Simulation summary

With phonons at Γ and the response to a field (r2SCAN+rVV10), we obtain for tetragonal ordered MgTe0.75Se0.25 (space group P-4m2, no. 115) a static dielectric constant used in AMSET of 7.2 and an effective polar phonon frequency in energy units of 38 meV.

With phonons at Γ and the response to a field (r2SCAN), we obtain for monoclinic copper germanium sulfide a static dielectric constant used in AMSET of 13.9 and an effective polar phonon frequency in energy units of 36 meV.

With phonons at Γ and the response to a field (r2SCAN+rVV10), we obtain for zinc-blende InP (space group F-43m) a static dielectric constant used in AMSET of 12.5 and an effective polar phonon frequency in energy units of 42 meV.

With phonons at Γ and the response to a field (r2SCAN), we obtain for tetragonal PbZn2SiAs4 (space group I-4, no. 82) (temperature: 900, bands: hse06, carriers: holes, doping: 19) a static dielectric constant used in AMSET of 18.9 and an effective polar phonon frequency in energy units of 22 meV.

Calculations on monoclinic Ga2Ag2TeS3 (space group C2, no. 5) (temperature: 600, bands: hse06, carriers: holes, doping: 19) with phonons at Γ and the response to a field (r2SCAN) yield a static dielectric constant used in AMSET of 10.1 and an effective polar phonon frequency in energy units of 31 meV.

Calculations on rhombohedral SnGe4Te4Se (space group R3m, no. 160) with phonons at Γ and the response to a field (r2SCAN+rVV10) yield a static dielectric constant used in AMSET of 84.2 and an effective polar phonon frequency in energy units of 19 meV.

Calculations on tetragonal MgSb2 (space group I4122, no. 98) with phonons at Γ and the response to a field (r2SCAN) yield a static dielectric constant used in AMSET of 17.2 and an effective polar phonon frequency in energy units of 19 meV.

With phonons at Γ and the response to a field (r2SCAN+rVV10), we obtain for CuBeGaSe3 (space group I-42d) (temperature: 600, bands: hse06, carriers: electrons, doping: 19) a static dielectric constant used in AMSET of 9.8 and an effective polar phonon frequency in energy units of 38 meV.

Calculations on Al4SiC4 (space group Pnma) (temperature: 900, bands: hse06, carriers: holes, doping: 19) with phonons at Γ and the response to a field (r2SCAN+rVV10) yield a static dielectric constant used in AMSET of 15.5 and an effective polar phonon frequency in energy units of 83 meV.

Calculations on ScNbNi2Ge2 (space group R3m) with phonons at Γ and the response to a field (r2SCAN) yield a static dielectric constant used in AMSET of 24.9 and an effective polar phonon frequency in energy units of 36 meV.

Calculations on rhombohedral InScSe2 (space group R-3m, no. 166) with phonons at Γ and the response to a field (r2SCAN+rVV10) yield a static dielectric constant used in AMSET of 40.7 and an effective polar phonon frequency in energy units of 19 meV.

Calculations on tetragonal TlBrF (space group P4/mbm, no. 127) (temperature: 900, bands: hse06, carriers: holes, doping: 19) with phonons at Γ and the response to a field (r2SCAN) yield a static dielectric constant used in AMSET of 20.9 and an effective polar phonon frequency in energy units of 13 meV.

Calculations on monoclinic Sn2Cd2AsP3 (space group C2, no. 5) with phonons at Γ and the response to a field (r2SCAN+rVV10) yield a static dielectric constant used in AMSET of 14.0 and an effective polar phonon frequency in energy units of 35 meV.

With phonons at Γ and the response to a field (r2SCAN+rVV10), we obtain for trigonal WSeS (tungsten sulfoselenide) (space group P-3m1, no. 164) a static dielectric constant used in AMSET of 11.2 and an effective polar phonon frequency in energy units of 30 meV.

With phonons at Γ and the response to a field (r2SCAN), we obtain for wolframite-type scandium tantalate a static dielectric constant used in AMSET of 22.4 and an effective polar phonon frequency in energy units of 83 meV.

Calculations on Ba3CeSe7 (space group Imm2) with phonons at Γ and the response to a field (r2SCAN+rVV10) yield a static dielectric constant used in AMSET of 14.3 and an effective polar phonon frequency in energy units of 20 meV.

With phonons at Γ and the response to a field (r2SCAN+rVV10), we obtain for tetragonal CdHg2MgS4 (space group I-42m, no. 121) a static dielectric constant used in AMSET of 13.2 and an effective polar phonon frequency in energy units of 22 meV.

With phonons at Γ and the response to a field (r2SCAN), we obtain for wurtz-stannite SnCdLi2S4 a static dielectric constant used in AMSET of 7.5 and an effective polar phonon frequency in energy units of 36 meV.

With phonons at Γ and the response to a field (r2SCAN), we obtain for rhombohedral ZnInGaO4 (indium gallium zinc oxide) (space group R3m, no. 160) a static dielectric constant used in AMSET of 10.7 and an effective polar phonon frequency in energy units of 68 meV.

With phonons at Γ and the response to a field (r2SCAN+rVV10), we obtain for AgZn2InTe4 (space group I-4) (temperature: 600, bands: hse06, carriers: electrons, doping: 19) a static dielectric constant used in AMSET of 11.3 and an effective polar phonon frequency in energy units of 22 meV.

Calculations on orthorhombic AlCuSeS (space group I212121, no. 24) with phonons at Γ and the response to a field (r2SCAN) yield a static dielectric constant used in AMSET of 8.4 and an effective polar phonon frequency in energy units of 46 meV.

With phonons at Γ and the response to a field (r2SCAN+U), we obtain for orthorhombic K2TiO3 (potassium metatitanate) (space group Cmcm, no. 63) a static dielectric constant used in AMSET of 13.7 and an effective polar phonon frequency in energy units of 40 meV.

With phonons at Γ and the response to a field (r2SCAN+rVV10), we obtain for orthorhombic Y2SeS2 (space group Immm, no. 71) a static dielectric constant used in AMSET of 13.1 and an effective polar phonon frequency in energy units of 36 meV.

With phonons at Γ and the response to a field (r2SCAN), we obtain for orthorhombic ordered Cd0.25Zn0.75Se (space group Pmn21, no. 31) (temperature: 600, bands: hse06, carriers: holes, doping: 19) a static dielectric constant used in AMSET of 9.5 and an effective polar phonon frequency in energy units of 29 meV.

Calculations on rhombohedral WTe2 (tungsten ditelluride) (space group R3m, no. 160) with phonons at Γ and the response to a field (r2SCAN+rVV10) yield a static dielectric constant used in AMSET of 15.0 and an effective polar phonon frequency in energy units of 27 meV.

With phonons at Γ and the response to a field (r2SCAN), we obtain for trigonal ULu2O6 (space group P321, no. 150) (temperature: 900, bands: hse06, carriers: electrons, doping: 19) a static dielectric constant used in AMSET of 14.0 and an effective polar phonon frequency in energy units of 60 meV.

With phonons at Γ and the response to a field (r2SCAN), we obtain for orthorhombic Rb2SiAs2 (space group Ibam, no. 72) a static dielectric constant used in AMSET of 9.1 and an effective polar phonon frequency in energy units of 16 meV.

With phonons at Γ and the response to a field (r2SCAN+rVV10), we obtain for monoclinic Sc2GeTe4 (space group C2/m, no. 12) (temperature: 600, bands: hse06, carriers: holes, doping: 19) a static dielectric constant used in AMSET of 47.9 and an effective polar phonon frequency in energy units of 20 meV.

Calculations on hexagonal AlScCO (space group P63mc, no. 186) with phonons at Γ and the response to a field (r2SCAN) yield a static dielectric constant used in AMSET of 19.2 and an effective polar phonon frequency in energy units of 81 meV.

With phonons at Γ and the response to a field (r2SCAN+U), we obtain for Cu2CdO4 (space group I41/a) a static dielectric constant used in AMSET of 13.4 and an effective polar phonon frequency in energy units of 35 meV.

Calculations on ullmannite-type IrBiS with phonons at Γ and the response to a field (r2SCAN) yield a static dielectric constant used in AMSET of 25.8 and an effective polar phonon frequency in energy units of 20 meV.

Calculations on monoclinic ZnCu2GeTeS3 (space group Cm, no. 8) with phonons at Γ and the response to a field (r2SCAN) yield a static dielectric constant used in AMSET of 12.2 and an effective polar phonon frequency in energy units of 32 meV.